{"compound": "S5Se3Sn4", "space_group": "Cm", "system": "Cm configuration, 54% heteroatomic pairs", "method": "r2SCAN+D3(BJ)", "remark": "doubtful: it includes the strain energy of another functional's geometry", "energy difference ΔE with respect to the Cm arrangement having 33% dissimilar-atom pairs [meV per atom]": -3.840}
{"compound": "Hf4Se5Te3", "space_group": "Cm", "system": "Cm configuration, 46% heteroatomic pairs", "method": "SevenNet-l3i5 (machine-learned potential)", "remark": "doubtful: it includes the strain energy of another functional's geometry", "energy difference ΔE with respect to the Cm arrangement having 33% dissimilar-atom pairs [meV per atom]": -14.08}